* amorphous In-Ga-Zn oxide (In:Ga:Zn = 1:3:2), O atom (of a hydroxyl; neighbours Zn at 1.96 Å (which has 4 O), In at 2.11 Å (6 O); H at 0.985 Å; 0.98 Å from the defect) at an O vacancy holding two H (charge +2; as one H on metal and a hydroxyl; the missing O was bonded to 2 Ga and 1 Zn; nearest metals Ga at 1.7 Å, Zn at 1.9 Å, Ga at 2.5 Å, Ga at 3.1 Å and In at 3.5 Å): r²SCAN ΔSCF (remark: a learned potential made the glass; without the cell's charged background, about 0.2 eV higher per unit of positive charge) O 1s core-level shift (CLS) from the mean O binding energy in the pristine film 1.03 eV
* low-density amorphous InGaZnO4 (5.53 g/cm³), O atom (neighbours Zn at 1.94 Å (which has 3 O), In at 2.07 Å (6 O), In at 2.10 Å (5 O); 2.61 Å from the defect) at interstitial H (charge -1; as H on metal; nearest metals Zn at 1.8 Å, In at 1.9 Å, Zn at 2.5 Å, Ga at 2.8 Å and In at 3.1 Å): HSE06 ΔSCF on r²SCAN geometries (remark: not checked against measurements; a learned potential made the glass; usually not the lowest form at this charge; without the cell's charged background, about 0.2 eV higher per unit of positive charge) O 1s core-level shift (CLS) from the mean O binding energy in the pristine film -0.84 eV
* HZO (HfZrO4) [Pc], interstitial nitrogen, polar orthorhombic phase, Hf and Zr in alternate (001) planes, charge -3, on the O site with 2 Zr at 2.04 to 2.16 Å and 1 Hf at 2.13 Å, atom: O with 1 Hf at 2.07 Å, 3 Zr at 2.12 to 2.67 Å, 1 N at 2.32 Å and 5 O at 2.38 to 2.66 Å, part of the defect: r²SCAN ΔSCF (remark: such values missed their lab check; metastable, as the same atoms form a lower defect) O 1s binding energy minus its site-averaged value in the defect-free lattice -1.39 eV, O 1s initial-state CLS vs. site-averaged O in the defect-free host -1.22 eV, final-state contribution to the O 1s core-level shift relative to the average over O sites in the perfect crystal -0.17 eV
* a-Al2O3 on a-InGaZn4O7, O atom (bonded to 2 Al at 1.84 to 1.94 Å and 2 Zn at 2.04 to 2.09 Å; 3.1 Å from the defect's centre; 0.1 Å into the amorphous Al2O3 from the interface) at C on O's site with added H (charge 0; spin moment 1 μB; 1.4 Å into the amorphous InGaZn4O7 from the interface) in a stack: HSE06 ΔSCF (remark: atoms' shifts narrowly missed their lab check; one small model of the interface; the mean of any spin-split line; includes a wider rearrangement of the stack; a lower structure may be missing; includes this model's interface dipole) O 1s BE shift (reference: mean peak position inside the amorphous InGaZn4O7, defect absent) 0.16 eV
* Al2O3 on (0001) Al0.25Ga0.75N, O atom (bonded to 3 Al at 1.74 to 1.93 Å; 3.1 Å from the defect's centre; 1.2 Å into the amorphous Al2O3 from the interface at the N face (000-1) of Al0.25Ga0.75N) at an O vacancy with added 2 F (charge 0; 1.2 Å into the amorphous Al2O3 from the interface at the N face (000-1) of Al0.25Ga0.75N) in a stack: PBEsol ΔSCF on HSE06 geometries (remark: atoms' shifts narrowly missed their lab check; one small model of the interface; the glass has partly ordered) defect-induced shift in the O 1s binding energy of the same atom -0.54 eV, initial-state component of the O 1s CLS vs. the same atom in the defect-free cell -0.56 eV, final-state component of the O 1s CLS vs. the same atom in the defect-free cell 0.02 eV
* amorphous indium gallium zinc oxide with an atomic ratio of In:Ga:Zn = 2:1:1, O atom (neighbours Ga at 1.80 Å (which has 4 O), Zn at 1.96 Å (4 O), In at 2.12 Å (6 O); 3.21 Å from the defect) at interstitial H (charge -1; as H on metal; nearest metals Zn at 1.6 Å, In at 1.8 Å, In at 3.2 Å, In at 3.4 Å and Ga at 3.5 Å): LAK ΔSCF on r²SCAN geometries (remark: not checked against measurements; a learned potential made the glass; usually not the lowest form at this charge; includes a lasting rearrangement of the glass; without the cell's charged background, about 0.2 eV higher per unit of positive charge) O 1s core-level shift (CLS) from the mean O binding energy in the pristine film -0.33 eV
* HfO2/SiO2 dielectric stack on the (001) surface of Si0.75Ge0.25 constrained in plane to the Si lattice constant, O atom (bonded to 1 Si at 1.66 Å and 1 P at 1.66 Å with an angle of 152°; bonded to the added P; 0.1 Å into the Si0.75Ge0.25 from the Si0.75Ge0.25/SiO2 interface at the channel's upper face) at a Si dangling bond (backed by one Ge, one O and one Si) with P in place of the Si (charge 0; 0.5 Å into the Si0.75Ge0.25 from the Si0.75Ge0.25/SiO2 interface at the channel's upper face) in a stack: HSE06 ΔSCF (remark: atoms' shifts narrowly missed their lab check; one small model of the interface; the alloy is an ordered stand-in) defect-induced shift in the O 1s binding energy of the same atom 0.09 eV
* amorphous indium gallium zinc oxide with an atomic ratio of In:Ga:Zn = 3:1:2, O atom (neighbours Zn at 1.95 Å (which has 4 O), Zn at 2.15 Å (4 O), In at 2.15 Å (5 O), In at 2.26 Å (5 O); 2.6 Å from the defect) at an O vacancy holding one H (charge +1; as H on metal; the missing O was bonded to 1 In and 3 Zn; nearest metals Zn at 2.0 Å, In at 2.1 Å, Zn at 2.4 Å, Zn at 2.5 Å and Zn at 3.4 Å): LAK ΔSCF on r²SCAN geometries (remark: not checked against measurements; a learned potential made the glass; without the cell's charged background, about 0.2 eV higher per unit of positive charge) O 1s core-level shift (CLS) from the mean O binding energy in the pristine film -0.08 eV
* α-alumina [R-3c], substitutional sulfur impurity at the oxygen site, charge 0, atom: O with 4 Al at 1.80 to 2.04 Å, 3.8 Å from the defect: r²SCAN ΔSCF (remark: such values missed their lab check) change in oxygen 1s binding energy from its perfect-crystal value 0.34 eV, initial-state O 1s binding-energy shift with respect to the pristine crystal 0.27 eV, final-state contribution to the O 1s core-level shift relative to the perfect crystal 0.07 eV
* Si(111), with one H on each top Si atom, O atom (bonded to Ru; one of 2 alike) of intact adsorbed RuO4, coverage 0.87 per nm²: PBEsol ΔSCF on r²SCAN+rVV10 geometries (remark: not checked against measurements; at best metastable, as a reacted form is lower; a bond of the surface opens; less sure, as electrons probably drifted into a level that the hole pulls down) ΔE_B(O 1s) relative to Ru-bonded O in RuO4 gas -4.50 eV
* orthorhombic Hf0.5Zr0.5O2(100) on amorphous SiO2, O atom (bonded to 3 Si at 1.75 to 1.82 Å; 4.5 Å from the defect's centre; 5.1 Å into the amorphous SiO2 from the interface) at an O vacancy (charge +2; 3.3 Å into the amorphous SiO2 from the interface) in a stack: r²SCAN ΔSCF on HSE06 geometries (remark: atoms' shifts narrowly missed their lab check; one small model of the interface; the alloy is an ordered stand-in) defect-induced shift in the O 1s binding energy of the same atom 2.95 eV
* a-Al2O3 on a-InGaZnO4, O atom (bonded to 3 Al at 1.78 to 1.84 Å; 2.4 Å from the defect's centre; 5.3 Å into the amorphous Al2O3 from the interface) at an O vacancy (charge 0; 5.1 Å into the amorphous Al2O3 from the interface) in a stack: PBEsol ΔSCF on HSE06 geometries (remark: atoms' shifts narrowly missed their lab check; one small model of the interface; the band offset between the layers probably has the wrong sign) O 1s BE shift (reference: mean peak position inside the amorphous InGaZnO4, defect absent) 0.60 eV, initial-state component of the O 1s binding-energy shift, referenced to the average peak position inside the pristine a-InGaZnO4 -0.46 eV, final-state term in ΔE_B(O 1s), taking the interior mean of the defect-free amorphous InGaZnO4 as zero 1.06 eV
* amorphous indium gallium zinc oxide with an atomic ratio of In:Ga:Zn = 1:4:1, O atom (of a hydroxyl; neighbours In at 2.16 Å (which has 6 O), In at 2.45 Å (6 O); H at 0.970 Å; 0.97 Å from the defect) at interstitial H (charge +1; as a hydroxyl; nearest metals In at 2.5 Å, In at 2.7 Å, Ga at 3.0 Å, In at 3.2 Å and In at 3.3 Å): r²SCAN ΔSCF (remark: a learned potential made the glass; without the cell's charged background, about 0.2 eV higher per unit of positive charge) O 1s core-level shift (CLS) from the mean O binding energy in the pristine film 0.59 eV
* SiO2 on Si3N4 (model 2), O atom (bonded to 2 Si at 1.61 Å with an angle of 152°; 5.7 Å into the amorphous SiO2 from the interface) in a stack: PBEsol ΔSCF on HSE06 geometries (remark: atoms' shifts narrowly missed their lab check; one small model of the interface) E_B − ⟨E_B⟩ for O 1s (average taken inside the amorphous SiO2) -0.14 eV, O 1s binding-energy shift in the initial-state approximation, referenced to the mean line inside the amorphous SiO2 layer -0.12 eV, final-state contribution to the O 1s core-level shift relative to the mean line inside the amorphous SiO2 -0.02 eV
* structurally distorted (100)-oriented cubic TaN with a bare surface, O atom (in C3H5O2; bonded to C, and to Ta of the surface; one of 2 alike) of reacted EtCOOH (split into C3H5O2 (on Ta) and H (on Ta)), surface coverage 0.65 nm⁻²: PBEsol ΔSCF on r²SCAN+rVV10 geometries (remark: not checked against measurements; the thin slab distorts; the surface is metastable, as it has a lower form; the slab is probably too thin, so it may be 0.4 eV off; other products may be lower) core-level O 1s binding-energy shift (relative to O bonded to C in gaseous EtCOOH, after adding the adsorbate-free surface's work function) -2.15 eV
* a-Al2O3 on a-InGa3Zn2O8, O atom (bonded to 1 H at 0.98 Å, 1 Ga at 1.99 Å, 1 Zn at 2.17 Å and 1 In at 2.44 Å; bonded to the added H; 4.0 Å into the amorphous InGa3Zn2O8 from the interface) at Hf on Ga's site with added H (charge +2; 2.5 Å into the amorphous InGa3Zn2O8 from the interface) in a stack: PBEsol ΔSCF on HSE06 geometries (remark: atoms' shifts narrowly missed their lab check; one small model of the interface; includes a wider rearrangement of the stack) defect-induced shift in the O 1s binding energy of the same atom 2.02 eV, initial-state component of the O 1s CLS vs. the same atom in the defect-free cell 1.45 eV, final-state component of the O 1s CLS vs. the same atom in the defect-free cell 0.57 eV